Simulation summary

With PET-MAD-S 1.6 (machine-learned potential), we obtain for Li2ThGeSe2S2 (space group P2/m) (remark: doubtful: the cell and its end members may not have kept one structure) an excess enthalpy over a mechanical mixture of P2/m Li2ThGeSe4 and P2/m Li2ThGeS4 of 25.21 meV/atom.